With r2SCAN+rVV10, we obtain for the clean TiN(100) surface after uptake of 22.4 O atoms/nm² (surface unit cell of 0.71 nm²) (remark: a rebuilt layer, which a real surface needn't reach; from a provisional projection; the slab may be too thin) a mean ICOHP per O–Ti bond for added O coordinated to 2 Ti and lying more than 0.6 Å below at least one of them of -6.36 eV and a mean ICOBI per O–Ti bond for added O coordinated to 2 Ti and lying more than 0.6 Å below at least one of them of 1.02.